Crystal, Space group, Theory, Remark, Result, experimental value
HfMg3Ni3Zr2, "Amm2, #38", SevenNet-0 (machine-learned potential), doubtful: it relaxed to a cell whose proportions differ from the given one's by over 8%, isotropic shear modulus μ (Hill approximation) 15.24 GPa; polycrystalline Young's modulus (Hill) 43.48 GPa; ω_max(Γ) of the simulation cell 280.7 cm-1; ΔH_mix relative to MgZrNi (P-62m) and MgHfNi (P-62m) -1.724 meV per atom; Poisson's ratio νH in the Hill approximation 0.426; aggregate compressional wave velocity VP 4.287 km/s, -
S3Te4Zn7, "Imm2, #44", Stillinger-Weber (force field), -, isotropic shear modulus μ (Hill approximation) 32.42 GPa; polycrystalline Young's modulus (Hill) 86.45 GPa; Poisson's ratio νH in the Hill approximation 0.333; aggregate compressional wave velocity VP 5.033 km/s; transverse elastic wave velocity in the polycrystal 2.516 km/s; Debye temperature (elastic) 288.8 K, -
Ta2CoRu3, R-3m, PET-OMat-S (machine-learned potential), -, isotropic shear modulus μ (Hill approximation) 88.05 GPa; polycrystalline Young's modulus (Hill) 236.9 GPa; ω_max(Γ) of the simulation cell 319.9 cm-1; Poisson's ratio νH in the Hill approximation 0.345; aggregate compressional wave velocity VP 5.257 km/s; transverse elastic wave velocity in the polycrystal 2.557 km/s, -
Al6Co5Fe, "Cmmm, #65", EAM (force field), -, isotropic shear modulus μ (Hill approximation) 30.50 GPa; polycrystalline Young's modulus (Hill) 84.84 GPa; Poisson's ratio νH in the Hill approximation 0.391; aggregate compressional wave velocity VP 5.607 km/s; transverse elastic wave velocity in the polycrystal 2.375 km/s; Debye temperature (elastic) 339.0 K, -
Ti3V5Cr16, P-43m, MACE-MPA-0 (machine-learned potential), -, isotropic shear modulus μ (Hill approximation) 67.17 GPa; polycrystalline Young's modulus (Hill) 179.9 GPa; ω_max(Γ) of the simulation cell 313.4 cm-1; ΔH_mix relative to TiCr2 (Fd-3m) and VCr2 (Fd-3m) -12.46 meV per atom; Poisson's ratio νH in the Hill approximation 0.339; aggregate compressional wave velocity VP 6.477 km/s, -
Ir2Pt12Rh, "I4/m, #87", PET-OMat-S (machine-learned potential), -, isotropic shear modulus μ (Hill approximation) 65.95 GPa; polycrystalline Young's modulus (Hill) 181.5 GPa; elastic tensor component C11 319.9 GPa; elastic tensor component C12 199.0 GPa; elastic tensor component C13 214.7 GPa; elastic tensor component C33 305.7 GPa, -
BrClH4Hg2N2, "Pmm2, #25", LDA, -, isotropic shear modulus μ (Hill approximation) 12.03 GPa; polycrystalline Young's modulus (Hill) 33.33 GPa; ω_max(Γ) of the simulation cell 3135 cm-1; Poisson's ratio νH in the Hill approximation 0.386; aggregate compressional wave velocity VP 3.204 km/s; transverse elastic wave velocity in the polycrystal 1.382 km/s, -
ZnAl2SeTe3, P1, MACE-MPA-0 (machine-learned potential), -, isotropic shear modulus μ (Hill approximation) 19.81 GPa; polycrystalline Young's modulus (Hill) 50.08 GPa; Poisson's ratio νH in the Hill approximation 0.264, -
K4Sb2Zn, "R-3m, #166", PBEsol, -, isotropic shear modulus μ (Hill approximation) 5.81 GPa; polycrystalline Young's modulus (Hill) 15.25 GPa; elastic tensor component C11 24.58 GPa; elastic tensor component C12 7.80 GPa; elastic tensor component C13 5.92 GPa, -
ordered Ga0.75Al0.25P0.5As0.5, "Fmm2, #42", SevenNet-0 (machine-learned potential), -, isotropic shear modulus μ (Hill approximation) 31.51 GPa; polycrystalline Young's modulus (Hill) 82.38 GPa; Poisson's ratio νH in the Hill approximation 0.307; empirically estimated Vickers hardness 4.758 GPa; aggregate compressional wave velocity VP 5.192 km/s; transverse elastic wave velocity in the polycrystal 2.740 km/s, -
ordered HfCuSn0.5Si0.5As0.25P0.75, "Fmm2, #42", SevenNet-0 (machine-learned potential), -, isotropic shear modulus μ (Hill approximation) 41.60 GPa; polycrystalline Young's modulus (Hill) 113.5 GPa; ω_max(Γ) of the simulation cell 306.0 cm-1; ΔH_mix relative to Hf2Cu2SnSiAs2 (P-4m2) and Hf2Cu2SnSiP2 (P-4m2) -2.723 meV per atom; Poisson's ratio νH in the Hill approximation 0.364; aggregate compressional wave velocity VP 4.647 km/s, -
Co4CuPt5, "P4/mmm, #123", MACE-MPA-0 (machine-learned potential), -, isotropic shear modulus μ (Hill approximation) 100.0 GPa; polycrystalline Young's modulus (Hill) 261.2 GPa; elastic tensor component C11 404.5 GPa; elastic tensor component C12 107.8 GPa; elastic tensor component C13 178.2 GPa; elastic tensor component C33 290.5 GPa, -
Fe2Ir, "C2/m, #12", MACE-MPA-0 (machine-learned potential), -, isotropic shear modulus μ (Hill approximation) 73.81 GPa; polycrystalline Young's modulus (Hill) 194.6 GPa; Poisson's ratio νH in the Hill approximation 0.319; aggregate compressional wave velocity VP 4.598 km/s; transverse elastic wave velocity in the polycrystal 2.373 km/s; Debye temperature (elastic) 337.9 K, -
AgAu2Cd3Y3, "P-62m, #189", MACE-MPA-0 (machine-learned potential), -, isotropic shear modulus μ (Hill approximation) 25.18 GPa; polycrystalline Young's modulus (Hill) 67.51 GPa; elastic tensor component C11 106.6 GPa; elastic tensor component C12 51.62 GPa; elastic tensor component C13 62.23 GPa; elastic tensor component C33 76.07 GPa, -
Ag8CdSc10Tl, "I4/mmm, #139", PET-MAD-S 1.6 (machine-learned potential), -, isotropic shear modulus μ (Hill approximation) 34.43 GPa; polycrystalline Young's modulus (Hill) 90.13 GPa; ω_max(Γ) of the simulation cell 219.8 cm-1; ΔH_mix relative to Sc5Ag4Cd (P4/mmm) and Sc5Ag4Tl (P4/mmm) -2.338 meV per atom; Poisson's ratio νH in the Hill approximation 0.309; aggregate compressional wave velocity VP 4.342 km/s, -
rock-salt CaO, Fm-3m, LDA, -, isotropic shear modulus μ (Hill approximation) 88.51 GPa; polycrystalline Young's modulus (Hill) 216.4 GPa; elastic tensor component C11 264.2 GPa; elastic tensor component C12 63.07 GPa; elastic tensor component C44 81.27 GPa; Poisson's ratio νH in the Hill approximation 0.223, "shear modulus 80.59 GPa (300 K), Young's modulus 181 GPa (polycrystal, 273 K), C11 220.5 GPa (lime, single crystal, 298 K), C12 59 GPa (NaCl type, single crystal, 298 K), C44 80.6 GPa (lime, single crystal, 298 K), Poisson's ratio 0.21 (lime)"
Ag2AuCu3I8, "C2, #5", SevenNet-l3i5 (machine-learned potential), -, isotropic shear modulus μ (Hill approximation) 4.39 GPa; polycrystalline Young's modulus (Hill) 10.99 GPa; ω_max(Γ) of the simulation cell 150.8 cm-1; ΔH_mix relative to AgCu2I4 (I-4) and AgAu2I4 (I-4) -1.137 meV per atom; Poisson's ratio νH in the Hill approximation 0.251; aggregate compressional wave velocity VP 1.569 km/s, -
CaO4Y2, "Fd-3m, #227", PBEsol, -, isotropic shear modulus μ (Hill approximation) 48.68 GPa; polycrystalline Young's modulus (Hill) 128.8 GPa; elastic tensor component C11 166.2 GPa; elastic tensor component C12 98.10 GPa; elastic tensor component C44 61.87 GPa; Poisson's ratio νH in the Hill approximation 0.322, -
Al3Fe2Ni3, "Amm2, #38", r²SCAN, doubtful, isotropic shear modulus μ (Hill approximation) 87.37 GPa; polycrystalline Young's modulus (Hill) 223.7 GPa; ω_max(Γ) of the simulation cell 384.9 cm-1; μ_orb of the most magnetic element 0.034 μ_B; Poisson's ratio νH in the Hill approximation 0.280; aggregate compressional wave velocity VP 6.635 km/s, -
AuI6Tl, "C2/m, #12", MACE-MPA-0 (machine-learned potential), -, isotropic shear modulus μ (Hill approximation) 3.21 GPa; polycrystalline Young's modulus (Hill) 8.42 GPa; Poisson's ratio νH in the Hill approximation 0.310; aggregate compressional wave velocity VP 1.502 km/s; transverse elastic wave velocity in the polycrystal 0.789 km/s; Debye temperature (elastic) 72.92 K, -
CdCu2GeSSe3, "Cm, #8", PET-OMat-S (machine-learned potential), -, isotropic shear modulus μ (Hill approximation) 22.94 GPa; polycrystalline Young's modulus (Hill) 60.92 GPa; Poisson's ratio νH in the Hill approximation 0.328; aggregate compressional wave velocity VP 4.123 km/s; transverse elastic wave velocity in the polycrystal 2.087 km/s; Debye temperature (elastic) 245.3 K, -
ordered InAs0.8Sb0.2, "I-4, #82", GFN1-xTB (tight binding), -, isotropic shear modulus μ (Hill approximation) 11.83 GPa; polycrystalline Young's modulus (Hill) 32.86 GPa; elastic tensor component C11 61.95 GPa; elastic tensor component C12 40.93 GPa; elastic tensor component C13 44.15 GPa; elastic tensor component C33 59.49 GPa, -
C2InSiTi4, "P-6m2, #187", SevenNet-0 (machine-learned potential), -, isotropic shear modulus μ (Hill approximation) 63.25 GPa; polycrystalline Young's modulus (Hill) 166.0 GPa; elastic tensor component C11 230.6 GPa; elastic tensor component C12 108.5 GPa; elastic tensor component C13 105.8 GPa; elastic tensor component C33 223.5 GPa, -
ordered In0.75Ga0.25Te0.5Se0.5, "Pm, #6", PET-OMat-S+D3(BJ) (machine-learned potential), -, isotropic shear modulus μ (Hill approximation) 14.45 GPa; polycrystalline Young's modulus (Hill) 36.29 GPa; Poisson's ratio νH in the Hill approximation 0.255, -